Calculated properties

| Compound | Case | Functional | Remark | Energy change from the isolated neutral site and gaseous H₂ to the final state [eV] |
|---|---|---|---|---|
| O-vacancy defect near the interface between SiO₂ and Ge(001) | 0.5 Å into the amorphous SiO2 from interface 1, total charge 0, reaction: Si-Ge + H2 → Si-H + H-Ge | r2SCAN | one path at one site in one model; an end point may not be fully relaxed; may include a change elsewhere in the stack; not checked against measurements | 0.24 |
| near-interface oxygen vacancy in a-ZrO₂/a-Al₂O₃ | 5.4 Å into the amorphous ZrO2 from interface 1, total charge 0, reaction: the O vacancy + H2 → 2 H on its cations | HISS | one path at one site in one model; the H2 is bound to the site; not checked against measurements | -1.64 |